First-principles data

Crystal	Symmetry	Case	Method	Remark	Result
NbMo6	R-3m, #166	-	DFT-PBEsol	-	DOS near EF (about ±0.2 eV) 0.518 states/eV per atom; modulus of rigidity (Hill average) 122.3 GPa; VRH-averaged elastic modulus E 318.3 GPa; second-order elastic constant C11 421.5 GPa; second-order elastic constant C12 177.0 GPa; second-order elastic constant C13 200.3 GPa
NbPtGa	F-43m, #216	-	DFT-r2SCAN	-	B0 182 GPa
Rb2SiCl6	Fm-3m	-	DFT-r2SCAN	-	atomic volume 26.7 Å^3/atom
SrAgGa2Sn	Imm2	-	DFT (LDA)	-	calculated band gap 0.00 eV
MgHg4STe4	I-4m2, #119	(001) plane strained biaxially by +0.75%	N12	-	lowest optical-branch frequency at the BZ center (negative for an imaginary mode) 11.22 cm^-1
YBiS3	P21/m, #11	-	DFT-PBEsol	-	atomic volume 23.3 Å^3/atom
TiRh2Li	P4/mmm, #123	with the lattice vectors of TiRh2Zn	DFT-r2SCAN	doubtful	ρλ along the c-axis 9.378 10⁻¹⁶ Ω m²
LiMgTlO3	Imm2, #44	-	PET-OMat-S (machine-learned potential)	-	B0 96 GPa